Computed values

Q: What does GGA-PBE give for tetragonal Cu2AlGaS4 (I-4) (under biaxial strain of -2% in the (001) plane)?
A: The lowest optical phonon frequency at Γ (imaginary shown as negative) is 80.73 cm⁻¹.

Task: estimate the PET-MAD-S 1.6 (machine-learned potential) result for rhombohedral BaSrF2Cl2 (R-3m).
Answer: lowest optical phonon frequency at Γ (imaginary shown as negative) 40.90 cm⁻¹

Q: What does PET-OMat-S (machine-learned potential) give for cubic Cs2TlMnF6 (Fm-3m)?
A: The lowest optical phonon frequency at Γ (imaginary shown as negative) is -457.3 cm⁻¹.

Q: What does GGA-PBEsol give for trigonal AlBN2 (P3m1) (under biaxial strain of -1.6% in the (0001) plane)?
A: The lowest optical phonon frequency at Γ (imaginary shown as negative) is 299.7 cm⁻¹ and the one-third of the trace of the high-frequency dielectric tensor is 4.950.